First-principles data

compound  symmetry  system  method  remark  result
OH-terminated α-cristobalite SiO2(101) with 4.9 single Si-OH groups per nm²  -  band of the Ru-C stretch of CH bonded to two C and Ru (one mode per cell) at the reacting site before the step O-Ru(C5H5)* + H2O → O-Ru(OH)* + CpH (earlier: RuCp2 binds at O-H and loses Cp as CpH), in-plane cell area of 1.6 nm²  DFT (PBEsol)  not checked against measurements; less sure, as it couples to atoms that were held; rough, from few k-points  infrared intensity (per cell, summed over both in-plane directions) 3.0 km/mol
hexagonal NbN  P-6m2  vacancy-assisted Cr migration, replacing niobium, with a niobium-site vacancy as its partner  PBEsol on r²SCAN geometries  not checked against measurements; activation energies built on it missed their lab check  migration barrier (within the (001) plane) 2.76 eV; upper bound on the migration barrier (in all three dimensions) 3.32 eV; top of the highest hop in which the guest moves (above the lowest guest-vacancy pair) 2.00 eV
rhombohedral perovskite LaAlO3  -  Hf_Al-Va_La pair, in the q = -2 charge state  DFT (r2SCAN)  such values missed their lab check, which had only other elements  initial-state La 3d binding-energy shift from the perfect crystal (one atom 5.6 Å from the defect's centre) -0.37 eV
cubic ordered Mg0.75Cd0.25Te  P-43m  Sc_Mg, ordered structure, atoms exchanged with the bulk elements  hybrid DFT (HSE06)  a hybrid suits this metal reservoir poorly; not checked against measurements  formation energy with Fermi level in mid gap -0.37 eV; most stable charge with Fermi level in mid gap 1 e; formation energy with Fermi level at valence band top (charge +1) -1.75 eV; formation energy with Fermi level at valence band top (charge 0) 0.40 eV
Al(CH3)2Cl* → Al(CH3)Cl* + CH3* on hfac-precovered (2.2 nm⁻²) Al-terminated θ-CuAl2(001)  -  1.83 nm² cell, hfac: hexafluoroacetylacetonate  rev-vdW-DF2  this method missed its lab check on clean surfaces' barriers; the layer has a lower arrangement that the search missed; counts from the reactant's rearranged layer; the top may be too high, as its layer is in a higher form than the reactant's; the search may have missed a lower arrangement of the layer; it binds differently on the clean surface; the clean surface's cell may differ in width  energy of the transition state less that on the clean surface, both relative to the gas 0.65 eV
amorphous In-Zn mixed oxide with a molar In-to-Zn ratio of 1:5  -  O atom (neighbours Zn at 1.94 Å (which has 3 O), Zn at 1.97 Å (4 O), Zn at 2.04 Å (4 O), In at 2.14 Å (5 O); 2.63 Å from the defect) at interstitial H (charge -1; as H on metal; nearest metals Zn at 1.6 Å, Zn at 1.6 Å, Zn at 2.6 Å, Zn at 2.7 Å and Zn at 2.9 Å)  DFT (r2SCAN)  not checked against measurements; a learned potential made the glass; the structure isn't a minimum in HSE06; usually not the lowest form at this charge; includes a lasting rearrangement of the glass; without the cell's charged background, about 0.2 eV higher per unit of positive charge; with the core hole its sign may differ  initial-state O 1s binding-energy shift (relative to its element's mean in the defect-free film) -0.06 eV; initial-state O 1s binding-energy shift (relative to the same atom without the defect) -0.28 eV
diamond (C)  -  Be_C-Va_C pair, most stable configuration of each charge state  HSEsol  -  relaxation volume (charge -2, Fermi level at the valence band top) 1.6 Å³; relaxation volume (charge -2, Fermi level at the conduction band bottom) -0.1 Å³; slope of the formation energy with tensile biaxial strain in the (001) plane (charge -2, Fermi level at the valence band top) -84 meV/%; slope of the formation energy with tensile strain under uniaxial stress along [110] (charge -2, Fermi level at the valence band top, minimum over orientations) -134 meV/%; slope of the formation energy with tensile strain under uniaxial stress along [110] (charge -2, Fermi level at the valence band top, maximum over orientations) 51 meV/%
hydroxylated (-111) surface of monoclinic ZrO2 with 4.5 bridging OH groups per nm²  -  surface O atom (bonded to H and Zr; accepting an H bond from O; 0.3 Å above the adsorbate-free surface's top heavy atom) beside intact adsorbed H2O, surface concentration Γ = 0.75 nm⁻²  PBEsol ΔSCF on r²SCAN+rVV10 geometries  its lab check passed, but had no case like this; a bond of the surface opens  core-level O 1s binding energy (from the vacuum level of the adsorbate-free surface, calibrated to one measured line) 535.98 eV; core-level O 1s binding-energy shift (relative to the substrate's own line) 1.15 eV
InGaZnO4 quenched into the amorphous state at 3 K ps⁻¹  -  O atom (bonded to 1 In and 2 Ga; 2.20 Å from the defect) at interstitial H (charge +1; as a hydroxyl; nearest metals Ga at 2.5 Å, In at 2.7 Å, Ga at 2.9 Å, In at 3.1 Å and Zn at 3.1 Å)  DFT (r2SCAN)  such values missed their lab check; a learned potential made the glass; the sign means little, as η is near 1  quadrupole coupling C_Q of ¹⁷O 3.64 MHz; field-gradient asymmetry η 1
amorphous In-Ga mixed oxide with a molar In-to-Ga ratio of 2:1  -  O atom (bonded to 3 In and 1 Ga; 2.55 Å from the defect) at an O vacancy holding one H (charge -1; as H on metal; the missing O was bonded to 2 In and 1 Ga; nearest metals Ga at 1.9 Å, In at 2.2 Å, In at 2.3 Å, In at 3.0 Å and In at 3.6 Å)  HSE06 on r²SCAN geometries  such values missed their lab check; a learned potential made the glass; it may ionize in a larger cell; metals trap two of the electrons, and in HSE06 such forms are almost never as stable as charge +1; includes a lasting rearrangement of the glass  quadrupole coupling C_Q of ¹⁷O 1.83 MHz
non-polar orthorhombic (Pbcn) Hf0.5Zr0.5O2 with Se on 1.56% of the anion sites  -  fully relaxed, single Hf16Zr16O63Se SQS  r²SCAN+rVV10  not checked against measurements  shortest edge of the pseudocubic cell 4.990 Å; middle edge of the pseudocubic cell 5.211 Å; longest edge of the pseudocubic cell 5.675 Å
pristine aluminum (111) substrate  -  W atom (in F5W; bonded to 5 F, and to Al of the surface) of the adsorbed product of the step WF6 → WF5* + F*, surface concentration Γ = 0.91 nm⁻²  r²SCAN+rVV10  the product may have lower forms  shortest bond length W-F 1.88 Å; longest bond length W-F 2.06 Å; bond length W-Al (to the surface) 2.60 Å; height above the adsorbate-free surface's top heavy atom 2.1 Å
Ge-H bond cleavage in Ge(GeH3)(SiH3)2-H (SiGe cluster model) by aqueous HF  -  adduct-free direct pathway, 1 M etchant, 3 added explicit waters  ωB97M-V/SMD//B3LYP-D4  this method missed its lab check  electronic energy of the reactant complex relative to the separated reactants -22.7 kJ/mol; electronic energy of the transition state relative to the separated reactants (Ge-F forms, Ge-H breaks and H transfer) 109.4 kJ/mol; electronic energy of the product complex relative to the separated reactants -3.9 kJ/mol
non-crystalline In–Ga–Zn oxide with [In]:[Ga]:[Zn] = 2:1:3  -  O atom (neighbours Ga at 1.86 Å (which has 4 O), Zn at 1.98 Å (4 O), Zn at 2.06 Å (4 O), In at 2.25 Å (6 O)), defect-free, melt-quenched sample 6, broadened by 1 eV, energy scale aligned to the experimental peak of ZnO  LAK with a full core hole on r²SCAN geometries  such values missed their lab check; a learned potential made the glass  onset of the O K-edge absorption (where the cross-section reaches 0.25 Mb) 532.52 eV; centroid of the O K-edge absorption (over 528 to 548 eV) 538.35 eV; peak energy of the O K-edge absorption (1st of 2 peaks) 535.3 eV; peak energy of the O K-edge absorption (2nd of 2 peaks) 538.4 eV
interstitial B at the coincidence interface of Pnma NiSi(010) with Ta-terminated WC-type TaN(0001)  -  most stable site, one solute atom per 1.42 nm², matched at 5:19 surface cells, rotated by 7.4°, TaN strained by 3.5% and -3%  DFT (r2SCAN)  an idealized interface, with no sites tried inside the TaN  shortest B-Ni distance from the solute 2.00 Å; shortest B-Si distance from the solute 2.18 Å; shortest B-Ta distance from the solute 2.29 Å; Bader charge of the B solute -1.15 e; Voronoi volume of the B solute 9.7 Å³
orthorhombic Ta3N5  -  Sc_Ta, 4c Wyckoff site, 6 N neighbors, mean distance 2.08 Å  DD-RSH-CAM  -  highest stable charge 3 e